MnFe$_2$ZnN [P4/mmm], +1% isotropic strain within the (110) plane / DFT-PBEsol / volume 10.3 Å³/atom